First-principles data

crystal, case, theory, remark, result
gaseous BF3, 10 Pa in 100 Pa of N2, unimolecular rate theory on PBE0-D3(BJ), the same calculation in ωB97M-V missed its lab check on main-group rates, log10 of an upper bound on the total one-step unimolecular decomposition rate in s⁻¹ at 100 °C -82.4; log10 of an upper bound on the total one-step unimolecular decomposition rate in s⁻¹ at 200 °C -62.2; log10 of an upper bound on the total one-step unimolecular decomposition rate in s⁻¹ at 300 °C -49.1; log10 of an upper bound on the total one-step unimolecular decomposition rate in s⁻¹ at 400 °C -39.9
gaseous BH2OCH(CH2N(CH3)2)(CH3), 10 Pa in 100 Pa of N2, unimolecular rate theory on CCSD(T)//PBE0-D3(BJ), the same calculation in ωB97M-V missed its lab check on main-group rates; faster routes may be missing, log10 of an upper bound on the total one-step unimolecular decomposition rate in s⁻¹ at 100 °C -23.2; log10 of an upper bound on the total one-step unimolecular decomposition rate in s⁻¹ at 200 °C -14.6; log10 of an upper bound on the total one-step unimolecular decomposition rate in s⁻¹ at 300 °C -8.5; log10 of an upper bound on the total one-step unimolecular decomposition rate in s⁻¹ at 400 °C -4.3; temperature giving an upper bound of 0.01 s⁻¹ on the total first-order rate constant for one-step unimolecular decomposition 470 °C
gaseous ZrF4, 10 Pa in 100 Pa of N2, unimolecular rate theory on ωB97M(2)//PBE0-D3(BJ), the same calculation in ωB97M-V missed its lab check on main-group rates; faster routes may be missing, log10 of an upper bound on the total one-step unimolecular decomposition rate in s⁻¹ at 100 °C -74.3; log10 of an upper bound on the total one-step unimolecular decomposition rate in s⁻¹ at 200 °C -54.0; log10 of an upper bound on the total one-step unimolecular decomposition rate in s⁻¹ at 300 °C -41.6; log10 of an upper bound on the total one-step unimolecular decomposition rate in s⁻¹ at 400 °C -33.0
gaseous RuOF, 10 Pa in 100 Pa of N2, unimolecular rate theory on PBE0-D3(BJ), "the same calculation in ωB97M-V missed its lab check on main-group rates; the fastest channel needs a change of spin, so may be far slower; a ground state's spin is unsure; spin-orbit coupling is treated only roughly", log10 of an upper bound on the total one-step unimolecular decomposition rate in s⁻¹ at 100 °C -50.1; log10 of an upper bound on the total one-step unimolecular decomposition rate in s⁻¹ at 200 °C -37.5; log10 of an upper bound on the total one-step unimolecular decomposition rate in s⁻¹ at 300 °C -29.4; log10 of an upper bound on the total one-step unimolecular decomposition rate in s⁻¹ at 400 °C -23.6
gaseous ZrF3, 10 Pa in 100 Pa of N2, unimolecular rate theory on r2SCAN-D4//PBE0-D3(BJ), the same calculation in ωB97M-V missed its lab check on main-group rates; a ground state's spin is unsure, log10 of an upper bound on the total one-step unimolecular decomposition rate in s⁻¹ at 100 °C -78.5; log10 of an upper bound on the total one-step unimolecular decomposition rate in s⁻¹ at 200 °C -59.0; log10 of an upper bound on the total one-step unimolecular decomposition rate in s⁻¹ at 300 °C -46.4; log10 of an upper bound on the total one-step unimolecular decomposition rate in s⁻¹ at 400 °C -37.6
gaseous Nb(CH3)3Cl2, 10 Pa in 100 Pa of N2, unimolecular rate theory on r2SCAN-D4//PBE0-D3(BJ), the same calculation in ωB97M-V missed its lab check on main-group rates; faster routes may be missing, log10 of an upper bound on the total one-step unimolecular decomposition rate in s⁻¹ at 100 °C -6.6; log10 of an upper bound on the total one-step unimolecular decomposition rate in s⁻¹ at 200 °C -1.4; log10 of an upper bound on the total one-step unimolecular decomposition rate in s⁻¹ at 300 °C 2.1; log10 of an upper bound on the total one-step unimolecular decomposition rate in s⁻¹ at 400 °C 4.1; temperature giving an upper bound of 0.01 s⁻¹ on the total first-order rate constant for one-step unimolecular decomposition 185 °C
gaseous CH3C(CH3)NC(CH3)O, 10 Pa in 100 Pa of N2, unimolecular rate theory on ωB97M-V//PBE0-D3(BJ), this method missed its lab check on main-group rates; faster routes may be missing, log10 of an upper bound on the total one-step unimolecular decomposition rate in s⁻¹ at 100 °C -24.7; log10 of an upper bound on the total one-step unimolecular decomposition rate in s⁻¹ at 200 °C -15.3; log10 of an upper bound on the total one-step unimolecular decomposition rate in s⁻¹ at 300 °C -9.2; log10 of an upper bound on the total one-step unimolecular decomposition rate in s⁻¹ at 400 °C -4.9; temperature giving an upper bound of 0.01 s⁻¹ on the total first-order rate constant for one-step unimolecular decomposition 490 °C
gaseous CH3NCO, 10 Pa in 100 Pa of N2, unimolecular rate theory on ωB97M(2)//PBE0-D3(BJ), "the same calculation in ωB97M-V missed its lab check on main-group rates; faster routes may be missing; the fastest channel needs a change of spin, so may be far slower", log10 of an upper bound on the total one-step unimolecular decomposition rate in s⁻¹ at 100 °C -26.9; log10 of an upper bound on the total one-step unimolecular decomposition rate in s⁻¹ at 200 °C -18.0; log10 of an upper bound on the total one-step unimolecular decomposition rate in s⁻¹ at 300 °C -12.3; log10 of an upper bound on the total one-step unimolecular decomposition rate in s⁻¹ at 400 °C -8.4; temperature giving an upper bound of 0.01 s⁻¹ on the total first-order rate constant for one-step unimolecular decomposition 685 °C
gaseous RuI3, 10 Pa in 100 Pa of N2, unimolecular rate theory on CCSD(T)//PBE0-D3(BJ), the same calculation in ωB97M-V missed its lab check on main-group rates; the program warned about an electronic state; spin-orbit coupling is treated only roughly, log10 of an upper bound on the total one-step unimolecular decomposition rate in s⁻¹ at 100 °C -7.7; log10 of an upper bound on the total one-step unimolecular decomposition rate in s⁻¹ at 200 °C -3.8; log10 of an upper bound on the total one-step unimolecular decomposition rate in s⁻¹ at 300 °C -1.4; log10 of an upper bound on the total one-step unimolecular decomposition rate in s⁻¹ at 400 °C 0.3; temperature giving an upper bound of 0.01 s⁻¹ on the total first-order rate constant for one-step unimolecular decomposition 270 °C
gaseous C2H6, 10 Pa in 100 Pa of N2, unimolecular rate theory on CCSD(T)//PBE0-D3(BJ), the same calculation in ωB97M-V missed its lab check on main-group rates; faster routes may be missing, log10 of an upper bound on the total one-step unimolecular decomposition rate in s⁻¹ at 100 °C -34.4; log10 of an upper bound on the total one-step unimolecular decomposition rate in s⁻¹ at 200 °C -23.7; log10 of an upper bound on the total one-step unimolecular decomposition rate in s⁻¹ at 300 °C -16.8; log10 of an upper bound on the total one-step unimolecular decomposition rate in s⁻¹ at 400 °C -12.0
gaseous CF3CHO, 10 Pa in 100 Pa of N2, unimolecular rate theory on r2SCAN-D4//PBE0-D3(BJ), the same calculation in ωB97M-V missed its lab check on main-group rates; faster routes may be missing, log10 of an upper bound on the total one-step unimolecular decomposition rate in s⁻¹ at 100 °C -26.2; log10 of an upper bound on the total one-step unimolecular decomposition rate in s⁻¹ at 200 °C -17.2; log10 of an upper bound on the total one-step unimolecular decomposition rate in s⁻¹ at 300 °C -11.5; log10 of an upper bound on the total one-step unimolecular decomposition rate in s⁻¹ at 400 °C -7.6; temperature giving an upper bound of 0.01 s⁻¹ on the total first-order rate constant for one-step unimolecular decomposition 640 °C
gaseous NbCp(CO)4, 10 Pa in 100 Pa of N2, unimolecular rate theory on r2SCAN-D4//PBE0-D3(BJ), "the same calculation in ωB97M-V missed its lab check on main-group rates; the fastest channel needs a change of spin, so may be far slower; a ground state's spin is unsure", log10 of an upper bound on the total one-step unimolecular decomposition rate in s⁻¹ at 100 °C -9.2; log10 of an upper bound on the total one-step unimolecular decomposition rate in s⁻¹ at 200 °C -2.9; log10 of an upper bound on the total one-step unimolecular decomposition rate in s⁻¹ at 300 °C 1.2; log10 of an upper bound on the total one-step unimolecular decomposition rate in s⁻¹ at 400 °C 4.0; temperature giving an upper bound of 0.01 s⁻¹ on the total first-order rate constant for one-step unimolecular decomposition 220 °C
gaseous cyclo[C(CH2CH3)CH2CH2CHCHCH], 10 Pa in 100 Pa of N2, unimolecular rate theory on PBE0-D3(BJ), the same calculation in ωB97M-V missed its lab check on main-group rates; faster routes may be missing, log10 of an upper bound on the total one-step unimolecular decomposition rate in s⁻¹ at 100 °C -19.4; log10 of an upper bound on the total one-step unimolecular decomposition rate in s⁻¹ at 200 °C -11.3; log10 of an upper bound on the total one-step unimolecular decomposition rate in s⁻¹ at 300 °C -6.0; log10 of an upper bound on the total one-step unimolecular decomposition rate in s⁻¹ at 400 °C -2.3; temperature giving an upper bound of 0.01 s⁻¹ on the total first-order rate constant for one-step unimolecular decomposition 410 °C
gaseous CH2ICHO, 10 Pa in 100 Pa of N2, unimolecular rate theory on ωB97M-V//PBE0-D3(BJ), this method missed its lab check on main-group rates; faster routes may be missing, log10 of an upper bound on the total one-step unimolecular decomposition rate in s⁻¹ at 100 °C -11.4; log10 of an upper bound on the total one-step unimolecular decomposition rate in s⁻¹ at 200 °C -6.2; log10 of an upper bound on the total one-step unimolecular decomposition rate in s⁻¹ at 300 °C -2.9; log10 of an upper bound on the total one-step unimolecular decomposition rate in s⁻¹ at 400 °C -0.7; temperature giving an upper bound of 0.01 s⁻¹ on the total first-order rate constant for one-step unimolecular decomposition 335 °C
gaseous Al(C2H5)2(hfac), "10 Pa in 100 Pa of N2, hfac: hexafluoroacetylacetonate", unimolecular rate theory on ωB97M(2)//PBE0-D3(BJ), the same calculation in ωB97M-V missed its lab check on main-group rates; faster routes may be missing, log10 of an upper bound on the total one-step unimolecular decomposition rate in s⁻¹ at 100 °C -13.9; log10 of an upper bound on the total one-step unimolecular decomposition rate in s⁻¹ at 200 °C -6.7; log10 of an upper bound on the total one-step unimolecular decomposition rate in s⁻¹ at 300 °C -2.0; log10 of an upper bound on the total one-step unimolecular decomposition rate in s⁻¹ at 400 °C 1.3; temperature giving an upper bound of 0.01 s⁻¹ on the total first-order rate constant for one-step unimolecular decomposition 300 °C
gaseous PhEt, "10 Pa in 100 Pa of N2, PhEt: ethylbenzene", unimolecular rate theory on PBE0-D3(BJ), the same calculation in ωB97M-V missed its lab check on main-group rates; faster routes may be missing, log10 of an upper bound on the total one-step unimolecular decomposition rate in s⁻¹ at 100 °C -25.8; log10 of an upper bound on the total one-step unimolecular decomposition rate in s⁻¹ at 200 °C -16.4; log10 of an upper bound on the total one-step unimolecular decomposition rate in s⁻¹ at 300 °C -10.2; log10 of an upper bound on the total one-step unimolecular decomposition rate in s⁻¹ at 400 °C -5.9; temperature giving an upper bound of 0.01 s⁻¹ on the total first-order rate constant for one-step unimolecular decomposition 525 °C
gaseous Mo(PhEt)2, "10 Pa in 100 Pa of N2, PhEt: ethylbenzene", unimolecular rate theory on ωB97M-V//PBE0-D3(BJ), this method missed its lab check on main-group rates, log10 of an upper bound on the total one-step unimolecular decomposition rate in s⁻¹ at 100 °C -24.3; log10 of an upper bound on the total one-step unimolecular decomposition rate in s⁻¹ at 200 °C -14.9; log10 of an upper bound on the total one-step unimolecular decomposition rate in s⁻¹ at 300 °C -8.8; log10 of an upper bound on the total one-step unimolecular decomposition rate in s⁻¹ at 400 °C -4.5; temperature giving an upper bound of 0.01 s⁻¹ on the total first-order rate constant for one-step unimolecular decomposition 475 °C
gaseous AlH2(EtCp), 10 Pa in 100 Pa of N2, unimolecular rate theory on PBE0-D3(BJ), the same calculation in ωB97M-V missed its lab check on main-group rates, log10 of an upper bound on the total one-step unimolecular decomposition rate in s⁻¹ at 100 °C -13.9; log10 of an upper bound on the total one-step unimolecular decomposition rate in s⁻¹ at 200 °C -8.2; log10 of an upper bound on the total one-step unimolecular decomposition rate in s⁻¹ at 300 °C -4.4; log10 of an upper bound on the total one-step unimolecular decomposition rate in s⁻¹ at 400 °C -1.8; temperature giving an upper bound of 0.01 s⁻¹ on the total first-order rate constant for one-step unimolecular decomposition 390 °C
gaseous CH2CHCCH, 10 Pa in 100 Pa of N2, unimolecular rate theory on PBE0-D3(BJ), the same calculation in ωB97M-V missed its lab check on main-group rates; faster routes may be missing, log10 of an upper bound on the total one-step unimolecular decomposition rate in s⁻¹ at 100 °C -37.9; log10 of an upper bound on the total one-step unimolecular decomposition rate in s⁻¹ at 200 °C -26.3; log10 of an upper bound on the total one-step unimolecular decomposition rate in s⁻¹ at 300 °C -18.7; log10 of an upper bound on the total one-step unimolecular decomposition rate in s⁻¹ at 400 °C -13.4
gaseous Rh(hfac)(CO)2, "10 Pa in 100 Pa of N2, hfac: hexafluoroacetylacetonate", unimolecular rate theory on PBE0-D3(BJ), the same calculation in ωB97M-V missed its lab check on main-group rates, log10 of an upper bound on the total one-step unimolecular decomposition rate in s⁻¹ at 100 °C -13.3; log10 of an upper bound on the total one-step unimolecular decomposition rate in s⁻¹ at 200 °C -6.6; log10 of an upper bound on the total one-step unimolecular decomposition rate in s⁻¹ at 300 °C -2.2; log10 of an upper bound on the total one-step unimolecular decomposition rate in s⁻¹ at 400 °C 0.8; temperature giving an upper bound of 0.01 s⁻¹ on the total first-order rate constant for one-step unimolecular decomposition 305 °C
gaseous CH3CHCO, 10 Pa in 100 Pa of N2, unimolecular rate theory on PBE0-D3(BJ), "the same calculation in ωB97M-V missed its lab check on main-group rates; faster routes may be missing; the fastest channel needs a change of spin, so may be far slower", log10 of an upper bound on the total one-step unimolecular decomposition rate in s⁻¹ at 100 °C -28.0; log10 of an upper bound on the total one-step unimolecular decomposition rate in s⁻¹ at 200 °C -18.6; log10 of an upper bound on the total one-step unimolecular decomposition rate in s⁻¹ at 300 °C -12.6; log10 of an upper bound on the total one-step unimolecular decomposition rate in s⁻¹ at 400 °C -8.4; temperature giving an upper bound of 0.01 s⁻¹ on the total first-order rate constant for one-step unimolecular decomposition 670 °C
gaseous Ni(CH2CHCH2)2, 10 Pa in 100 Pa of N2, unimolecular rate theory on CCSD(T)//PBE0-D3(BJ), "the same calculation in ωB97M-V missed its lab check on main-group rates; the fastest channel needs a change of spin, so may be far slower; a large T1 diagnostic", log10 of an upper bound on the total one-step unimolecular decomposition rate in s⁻¹ at 100 °C -28.1; log10 of an upper bound on the total one-step unimolecular decomposition rate in s⁻¹ at 200 °C -18.4; log10 of an upper bound on the total one-step unimolecular decomposition rate in s⁻¹ at 300 °C -12.1; log10 of an upper bound on the total one-step unimolecular decomposition rate in s⁻¹ at 400 °C -7.7; temperature giving an upper bound of 0.01 s⁻¹ on the total first-order rate constant for one-step unimolecular decomposition 590 °C
gaseous Ru(dmpd)2, "10 Pa in 100 Pa of N2, dmpd: 2,4-dimethylpentadienyl", unimolecular rate theory on r2SCAN-D4//PBE0-D3(BJ), the same calculation in ωB97M-V missed its lab check on main-group rates, log10 of an upper bound on the total one-step unimolecular decomposition rate in s⁻¹ at 100 °C -33.5; log10 of an upper bound on the total one-step unimolecular decomposition rate in s⁻¹ at 200 °C -21.9; log10 of an upper bound on the total one-step unimolecular decomposition rate in s⁻¹ at 300 °C -14.2; log10 of an upper bound on the total one-step unimolecular decomposition rate in s⁻¹ at 400 °C -8.9; temperature giving an upper bound of 0.01 s⁻¹ on the total first-order rate constant for one-step unimolecular decomposition 595 °C
gaseous WF5, 10 Pa in 100 Pa of N2, unimolecular rate theory on r2SCAN-D4//PBE0-D3(BJ), the same calculation in ωB97M-V missed its lab check on main-group rates, log10 of an upper bound on the total one-step unimolecular decomposition rate in s⁻¹ at 100 °C -49.7; log10 of an upper bound on the total one-step unimolecular decomposition rate in s⁻¹ at 200 °C -35.8; log10 of an upper bound on the total one-step unimolecular decomposition rate in s⁻¹ at 300 °C -26.7; log10 of an upper bound on the total one-step unimolecular decomposition rate in s⁻¹ at 400 °C -20.3